When one impact of a neutral 25 eV Kr atom on F-passivated 2×1 Si(100) surface with each dimer atom capped by a single F (perpendicular incidence, target point 0.1 Å from the highest Si, line 0.59 Å from F lying 1.5 Å above the top and 0.10 Å from Si lying at the top, substrate at 0 K) is calculated with r²SCAN+rVV10 on r²SCAN geometries (remark: not checked against measurements; one trajectory, not a mean), the energy of the relaxed post-impact slab and all outgoing species at rest, relative to the initial slab plus the isolated projectile is 6.52 eV.
When one impact of a neutral 75 eV Ar atom on clean Mo(110) (normal incidence, aimed at a point 0.1 Å from the middle of the widest gap between the top atoms, trajectory passing 1.56 Å and 1.72 Å from two topmost Mo atoms, slab at 0 K) is calculated with r²SCAN+rVV10 on r²SCAN geometries (remark: not checked against measurements; an atom ended towards the impact's periodic image; a longer run might end differently; not converged with the k-mesh; one trajectory, not a mean), the energy of the relaxed post-impact slab and all outgoing species at rest, relative to the initial slab plus the isolated projectile is 3.06 eV.
When one impact of a neutral 25 eV Ar atom on α-cristobalite SiO2(101) surface with 4.9 Cl atoms per nm² (perpendicular incidence, target point 0.1 Å from the highest Si, line 0.79 Å from Cl lying 1.9 Å above the top and 0.10 Å from Si lying at the top, substrate at 0 K) is calculated with r²SCAN+rVV10 on r²SCAN geometries (remark: not checked against measurements; one trajectory, not a mean), the energy of the relaxed post-impact slab and all outgoing species at rest, relative to the initial slab plus the isolated projectile is 4.49 eV.
We ran PBEsol on r²SCAN geometries on one impact of a neutral 25 eV Ar atom on β-phase Si3N4(0001) bearing NH2 and NH at 6.0 and 6.0 per nm², after addition of HCl at 5.3 per nm² (0° incidence (along the normal), aimed 0.1 Å from the top Si atom, passing an H 4.1 Å above the top at 1.22 Å and another H 3.1 Å above the top at 0.33 Å, slab temperature 0 K) (remark: not checked against measurements; a longer run might end differently; an atom too slow to escape was removed all the same; one trajectory, not a mean) and found that its energy of the relaxed post-impact slab and all outgoing species at rest, relative to the initial slab plus the isolated projectile is 5.33 eV.